First-principles data

## Al,Ta-codoped polar orthorhombic Hf0.5Zr0.5O2 (Pca2₁) with 12.5% Al and 12.5% Ta on the cation sites, zero stress, single Hf12Zr12Al4Ta4O64 SQS, single domain, axis 1 ∥ long axis, axis 3 ∥ P (fluorite reference)
DFT (PBEsol) results
remark: not checked against measurements; uncertain, as one strain is very soft
piezoelectric charge constant d31: -32.6 pm/V
piezoelectric charge constant d32: -2.1 pm/V
piezoelectric charge constant d15: -15.4 pm/V
piezoelectric charge constant d24: -9.8 pm/V

## In-Ga-Zn oxide (amorphous, 3:1:1 metal atomic ratio), Zn atom (bonded to 4 O; 3.70 Å from the defect) at interstitial H (charge +1; as a hydroxyl; nearest metals Zn at 2.4 Å, Zn at 2.4 Å, In at 2.6 Å, Zn at 2.8 Å and Zn at 2.9 Å)
DFT (r2SCAN) results
remark: not checked against measurements; a learned potential made the glass; without the cell's charged background, about 0.2 eV higher per unit of positive charge; with the core hole its sign may differ
initial-state Zn 1s binding energy relative to the average for zinc in the defect-free film: 0.06 eV
defect-induced initial-state shift in the Zn 1s binding energy of the same atom: 0.09 eV

## Si–N bond cleavage by aqueous HF2⁻ in the silicon nitride cluster model SiF3-NHSiH3, microsolvated by 3 extra waters, 1 mol/L etchant, associative route, not the most favorable path found
LC-ωPBE-D3(BJ)/SMD//B3LYP-D4 results
remark: this method missed its lab check; the vibrations don't confirm a saddle; ωB97M-V's Si-N barriers are far below those from measured etch rates
ΔG‡(25 °C, largest rise from reactants or any earlier minimum): 33.4 kJ mol⁻¹

## V_O in amorphous In-Ga-Zn-O (In:Ga:Zn = 1:3:2 at. ratio), N = 168 atoms, sample 4, EF − E_CBM = 0, with respect to ½O2
DD-PBE0 results
remark: a learned potential made the glass; not checked against measurements; corrected for the glass's own relaxation
lowest defect formation energy over all sites, charge state +2: 3.50 eV
lowest defect formation energy over all sites, charge state 0: 2.32 eV

## Pt(CH3)2* dissociation to Pt(CH2)(CH3)* + H* on Si-terminated PtSi(011) (cell axes ordered b < a < c)
harmonic transition-state theory on r2SCAN+rVV10//rev-vdW-DF2 results
remark: the same calculation in rev-vdW-DF2 missed its lab check on barriers
log10 of the reverse rate constant in s⁻¹ at 300 °C, per site at unit coverages: -2.6

## one Pt atom on free-standing pristine monolayer 1T-HfS2
RPBE on r2SCAN+rVV10 geometries results
remark: not checked against measurements; may not be converged
through-plane migration barrier across the sheet from the landing site: 2.27 eV

## polar orthorhombic (Pca21) Hf0.25Zr0.75O2 with Ge on 3.12% of the cation sites, stress-free, one quasi-random Zr24Hf7GeO64 cell
r2SCAN+rVV10 results
effective coordination number around O: 3.3
average first-shell bond length of O: 2.128 Å

## amorphous Al2O3 slab terminated by 7.2 F per nm², reaction F* + MoOCl4 → MoOFCl4* (bound by one of its O in the place of that F), 1.11 nm² slab cell, gas phase at 10 Pa
transition-state theory on optB88-vdW//r2SCAN+rVV10 results
remark: r2SCAN+rVV10 missed its lab check on sticking probabilities; includes a rearrangement of the surface; one patch of a glass that a learned potential made; the slab has a lower form; with estimated vibrations
log10 of the rate constant from the adsorbed state in s⁻¹ at 250 °C: 1.7

## elemental silicon, defect pair of nickel in an interstitial position and a substitutional carbon impurity, charge 0, Cs symmetry, local vibrational mode: the highest of 3 found about its light atoms
HSE06 at r2SCAN's lattice results
remark: further local modes may be missing
vibrational wavenumber in the harmonic approximation using a cell with 64 sites and a single k point: 626 1/cm

## the gas-phase dissociative ionization e⁻ + MgCp2 → MgCp⁺ + Cp + 2 e⁻
B2GP-PLYP-D3(BJ)//ωB97X-D3(BJ) results
remark: not checked against measurements
0 K thermochemical limit for the reaction: 10.06 eV

## the reaction SiCHCH2* → CH2CH* + Si* on Cu(111)
rev-vdW-DF2 results
remark: this method missed its lab check; the saddle has no imaginary mode on a rigid slab
activation energy from the adsorbed reactant: 0.92 eV

## adsorbed Ag cluster of size n = 2 on W(110), most favorable adsorption geometry found, cluster unreacted with the surface
RPBE results
remark: the same calculation in r2SCAN+rVV10 missed its lab check
per-atom dissociation energy of the supported cluster into isolated adatoms: 0.01 eV
detachment energy of one atom to an isolated adatom: 0.03 eV
energy per atom relative to the bulk metal: -0.31 eV
per-atom atomisation energy of the adsorbed cluster into gas-phase atoms, leaving the clean slab: 2.33 eV

## In dangling bond (backed by two As and one O) with added OH near the interface of HfO2 on In-terminated InAs(001), d = 0.2 Å into InAs, measured from interface 1 (HfO2 on the upper, cation-terminated (001) face of InAs)
hybrid DFT (HSE06) results
remark: one site in one model; the passivant also bonds to other atoms
net spin moment, q = 0: 0.00 Bohr magnetons

## gaseous SiH2(NSi2H6), name: (disilylamido)dihydridosilicon
ωB97X-D3(BJ) results
Hirshfeld (stockholder) charge of the central Si: 0.27 e
Hirshfeld charge per terminal H on the central Si atom: -0.07 e
Hirshfeld charge on the disilylamido ligand: -0.14 e
Hirshfeld spin population on the central Si atom: 0.74
Hirshfeld spin population on each terminal H atom bonded to the central Si: 0.06
Hirshfeld spin population on the disilylamido ligand: 0.14

## aqueous-phase Si–Br scission of SiH3-Br by the HF2⁻ ion, 1 M etchant, 3 more waters treated explicitly, associative channel
ωB97M-V/C-PCM//B3LYP-D4 results
remark: this method missed its lab check; the change with temperature is unreliable; rough, as its top isn't a saddle
log10 of the Eyring rate constant per bond (s⁻¹) at 80 °C and 1 M etchant: 7.1

## MgO [Fm-3m], Li on Mg's site, charge -1, no free-carrier scattering, 1e20 defects/cm³, 300 K, relaxation-time approximation
HSE06 (partly with r2SCAN force constants) + T-matrix and Boltzmann transport results
remark: the same calculation in r2SCAN missed its lab check on dopants that give free carriers; the defect's scattering is probably a little low
frequency at which the cumulative κL reaches 50% of its total: 6.1 THz
phonon mean free path Λ corresponding to a normalized cumulative thermal conductivity of 50%: 41 nm

## coherent rutile TiO2/GeO2 multilayer with periodic (100) stacking, alternating 3 and 1 cation layers, stress-free, space group P2/m
DD-PBE0 on r2SCAN+rVV10 geometries results
remark: not checked against measurements
calculated band gap Eg: 2.97 eV

## isolated K adatom on an unsupported InSe monolayer
hybrid DFT (HSE06) results
remark: depends on the cell's size; not checked against measurements
binding energy of the free neutral atom to the sheet (positive if bound): 1.69 eV

## TiI4 on Ir(111) precovered with 0.25 ML O in fcc sites, (2×2) cell, adsorbed as the whole molecule, 0.98 per square nanometre
r2SCAN+rVV10 results
remark: at best metastable, as a reacted form is lower in r2SCAN+rVV10; a bond of the surface opens
deformation energy of the substrate: 2.44 eV
distortion energy of the adsorbate, E_dist,ads: 2.41 eV
interaction energy between the deformed adsorbate and the deformed surface: -9.17 eV
nonlocal dispersion contribution to the adsorption energy: -1.25 eV
ΔZPVE upon adsorption: 0.02 eV
highest harmonic wavenumber of the adsorbate: 746 1/cm

## body-centered cubic tantalum metal, ruthenium-vacancy complex, in the most stable geometry along its diffusion pathway
DFT (r2SCAN) results
remark: the same calculation in PBEsol missed its lab check
lowest eigenvalue of the elastic dipole tensor (positive for lattice expansion): -17.3 eV
middle principal value of the elastic dipole tensor Pij (positive = expands the crystal): -17.0 eV
maximum eigenvalue of the elastic dipole tensor Pij (positive = expansive): -17.0 eV

## α-quartz silicon dioxide [P3221, no. 154], iridium at the silicon position, charge 0, spin 3/2, about C1 symmetry, nucleus: O with 2 Si at 1.60 to 1.61 Å, 4.1 Å from the atom with the most spin
r2SCAN on HSE06 geometries results
remark: in a test radical the isotropic part was over 25% off the all-electron value
¹⁷O hyperfine coupling (Axx + Ayy + Azz)/3: -1.41 MHz
axial component of the ¹⁷O hyperfine tensor, (A∥ − A_iso)/2: -0.87 MHz

## H2O2-mediated oxidation of the SiGe model compound SiH(GeH3)2–H at the Si–H bond in water, multistep oxidation in 1 M etchant with 3 extra explicit solvent waters
PBE0-D3(BJ)/SMD//B3LYP-D4 results
remark: this method missed its lab check
G(reactant complex) − G(separated reactants) at 25 °C: 26.7 kJ mol⁻¹
ΔG of the adduct intermediate with respect to the separate reactants at 25 °C: 101.1 kJ mol⁻¹
ΔG(TS2) vs. separated reactants (H–O forming, Si–H and O–O breaking, 25 °C): 131.4 kJ mol⁻¹
Gibbs free energy of the product complex relative to the separated reactants at 25 °C: -388.8 kJ mol⁻¹

## the gas-phase dissociative ionization e⁻ + AlH(NH2)2 → Al(NH2)2⁺ + H + 2 e⁻
r2SCAN-D4//ωB97X-D3(BJ) results
remark: not checked against measurements
0 K thermochemical limit for the reaction: 10.31 eV

## reaction of HF with the indium silicate model compound In(OH)2(H2O)-OSi(OH)3 to break the In–O bond under aqueous conditions, with 3 extra explicit water molecules and 1 M etchant, route where the new group first attaches to the metal
ωB97M-V/C-PCM//B3LYP-D4 results
remark: this method missed its lab check; includes the metal's uptake of water; the metal may hold too few waters; forms with a further bridge, which can be much lower, were left out
Gibbs free energy of the product complex relative to the separated reactants at 25 °C: -41.3 kJ mol⁻¹

## the aqueous cleavage of the Si-Si bond of Si(OH)2F-SiH3 (a cluster model of silicon) by water, 3 further explicit waters, in pure water, associative path
PBE0-D3(BJ)/SMD//B3LYP-D4 results
remark: this method missed its lab check
ΔG‡(25 °C, largest rise from reactants or any earlier minimum): 81.4 kJ mol⁻¹
log10 k (Eyring, per bond, k in s⁻¹, 25 °C, pure water): -1.5

## magnesium- and niobium-codoped wurtzite GaN, with 25% and 12.5% of cation sites occupied, respectively, zero stress, single Ga30Mg12Nb6N48 SQS, monodomain state
hybrid DFT (HSE06) results
remark: not checked against measurements
C11: 285 GPa
C12: 120 GPa
C13: 99 GPa
C33: 259 GPa
C44: 78 GPa

## orthorhombic YPdSi [Pmmn, no. 59], b > c > a
DFT (r2SCAN) results
a: 4.319 Å
cell parameter along the b axis: 13.997 Å
lattice parameter c: 7.439 Å

## cubic scandium trialuminide [Pm-3m, no. 221], freestanding [110]-oriented nanowire, 0.47 nm in diameter,, Al4Sc2 per period, 6 atoms in total
PBEsol on rescaled r2SCAN geometries results
density of states at the Fermi level: 0.852 states/(eV atom)

## near-interface N dangling bond with three Ga back bonds for Si3N4 on polar-oriented GaN, 1.0 Å into the GaN from interface 2, the N face, (000-1), of GaN against Si3N4, total charge +1, reaction: N-H + H on an anion → bare N + H2
DFT (r2SCAN) results
remark: one path at one site in one model; the bonds that change differ from those named; the end was held apart, and is no minimum; the path dips below its start; a lower spin state wasn't relaxed; not checked against measurements
reaction energy, ΔE: 4.08 eV

## gaseous ZnCl2(NH3), name: amminedichlorozinc
binary-encounter-Bethe (BEB) theory on Hartree-Fock orbitals with an ωB97M-V threshold results
remark: not checked against measurements
electron-impact ionization rate constant (Maxwellian EEDF, Te = 2 eV): 3.2e-16 m³/s
electron-impact ionization rate constant (Maxwellian EEDF, Te = 3 eV): 2.7e-15 m³/s
electron-impact ionization rate constant (Maxwellian EEDF, Te = 5 eV): 1.8e-14 m³/s
electron-impact ionization rate constant (Maxwellian EEDF, Te = 10 eV): 8.8e-14 m³/s

## oxygen segregated at the Ru(0001)∥Si-terminated 3C-SiC(111) coincidence interface, one impurity atom per 0.76 nm², near-coincidence match of 4:3 surface cells, in-plane rotation 30°, misfit accommodated by straining SiC 1.4% and 1.4%
RPBE results
remark: not checked against measurements; an idealized interface, with no sites tried inside the SiC
segregation energy at the most stable site, relative to an interstitial site in bulk Ru (negative = favorable segregation): -2.59 eV

## In-Ga-Zn oxide (amorphous, 4:1:1 metal atomic ratio), O atom (bonded to 1 In, 1 Ga and 1 Zn; 2.52 Å from the defect) at interstitial H (charge -1; as H on metal; nearest metals In at 1.9 Å, Zn at 2.0 Å, In at 2.0 Å, Ga at 3.2 Å and In at 3.5 Å)
DFT (r2SCAN) results
remark: not checked against measurements; a learned potential made the glass; usually not the lowest form at this charge; without the cell's charged background, about 0.2 eV higher per unit of positive charge; with the core hole its sign may differ
initial-state O 1s binding energy relative to the average for oxygen in the defect-free film: -0.24 eV
defect-induced initial-state shift in the O 1s binding energy of the same atom: -0.28 eV